Calculated properties

tetragonal GaN$_{5}$O$_{14}$ in I-4, no. 82, (001) in-plane biaxial strain of +3% by rev-vdW-DF2 (remark: doubtful) => reciprocal of the direction-averaged inverse hole effective mass 8.861 m₀